Simulation summary

Task: estimate the DFT-r2SCAN result for the lanthanum palladium germanide La3Pd7Ge4 [C2/m].
Answer: Ge 4s PDOS per atom integrated over occupied states 1.4, Ge 4s-band center vs. EF (occupied states) -8.89 eV, Ge 4p PDOS per atom integrated over occupied states 2.8 and Ge 4p-band center vs. EF (occupied states) -3.05 eV